Calculated properties

Au(111)/cubic CsPbBr3(110) stack, fit 3 | r²SCAN+rVV10 with HSE06 band edges (remark: this method failed a lab check: a barrier's change between two metals on one substrate) | barrier height ΦBp: 0.404 eV
interface between Al2Sn2O7 and GaN | r²SCAN with hybrid band edges (remark: a learned potential made the glass) | hole barrier height: 1.28 eV
Pd3Al/HfO2 | r²SCAN with HSE06 band edges (remark: a learned potential made the glass; doubtful) | barrier height ΦBp: 3.47 eV
Mg/SiO2 | r²SCAN with HSE06 band edges (remark: a learned potential made the glass; doubtful) | barrier height ΦBp: 5.87 eV
HfSi3 on amorphous Al2O3 | r²SCAN with HSE06 band edges (remark: a learned potential made the glass; doubtful) | barrier height ΦBp: 4.35 eV
AuIr/HfSiO4 | r²SCAN with HSE06 band edges (remark: a learned potential made the glass; doubtful) | barrier height ΦBp: 3.75 eV
Sr3Pt/HfO2 | r²SCAN with HSE06 band edges (remark: a learned potential made the glass; doubtful) | barrier height ΦBp: 4.66 eV
amorphous La0.6Al0.4O1.29N0.14 on 4H-SiC | r²SCAN with hybrid band edges (remark: a learned potential made the glass) | hole barrier height: 1.19 eV
interface between Al0.7Si0.3ON0.43 and 4H-SiC | r²SCAN with hybrid band edges (remark: a learned potential made the glass) | hole barrier height: 1.85 eV
amorphous Lu0.7Al0.3O0.91N0.39 on 4H-SiC | r²SCAN with hybrid band edges (remark: a learned potential made the glass) | hole barrier height: 1.07 eV
MnTa on amorphous Al2O3 | r²SCAN with HSE06 band edges (remark: a learned potential made the glass; doubtful) | barrier height ΦBp: 4.37 eV
CoPt/HfSiO4 | r²SCAN with HSE06 band edges (remark: a learned potential made the glass; doubtful) | barrier height ΦBp: 3.88 eV
Sb/SiO2 | r²SCAN with HSE06 band edges (remark: a learned potential made the glass; doubtful) | barrier height ΦBp: 5.14 eV
interface between Al0.5Ti0.5O1.5N0.17 and GaN | r²SCAN with hybrid band edges (remark: a learned potential made the glass) | hole barrier height: 0.647 eV
Pb3Al/Al2O3 | r²SCAN with HSE06 band edges (remark: a learned potential made the glass; doubtful) | barrier height ΦBp: 4.40 eV
Pt3Ti/Al2O3 | r²SCAN with HSE06 band edges (remark: a learned potential made the glass; doubtful) | barrier height ΦBp: 3.49 eV
P42/mnm IrO2(100) on Pm-3m CsPbCl3(110) | r²SCAN+rVV10 with HSE06 band edges (remark: this method failed a lab check: a barrier's change between two metals on one substrate) | barrier height ΦBp: 0.338 eV
AlFe/Al2O3 | r²SCAN with HSE06 band edges (remark: a learned potential made the glass; doubtful) | barrier height ΦBp: 4.73 eV
BaPt on amorphous Al2O3 | r²SCAN with HSE06 band edges (remark: a learned potential made the glass; doubtful) | barrier height ΦBp: 5.02 eV
PtSi/HfSiO4 | r²SCAN with HSE06 band edges (remark: a learned potential made the glass; doubtful) | barrier height ΦBp: 4.17 eV
Ta/Al2O3 | r²SCAN with HSE06 band edges (remark: a learned potential made the glass; doubtful) | barrier height ΦBp: 4.56 eV
Pt(100)/CsPbCl3(100) stack | r²SCAN+rVV10 with HSE06 band edges (remark: this method failed a lab check: a barrier's change between two metals on one substrate) | barrier height ΦBp: 0.115 eV
AuPt/HfO2 | r²SCAN with HSE06 band edges (remark: a learned potential made the glass; doubtful) | barrier height ΦBp: 2.80 eV
Pt3Tc/SiO2 | r²SCAN with HSE06 band edges (remark: a learned potential made the glass; doubtful) | barrier height ΦBp: 4.31 eV